Computed values

CH3OH adsorbed on Rh(211) precovered with 1.7 (MeCp) per nm², 1.78 nm² cell by rev-vdW-DF2 (remark: the layer has a lower arrangement that the search missed) => d_min(O–Rh), adsorbate O to surface Rh 2.31 angstrom, intramolecular C–H bond length of the adsorbed species 1.10 angstrom, intramolecular C–O bond length of the adsorbed species 1.44 angstrom, intramolecular O–H bond length of the adsorbed species 1.00 angstrom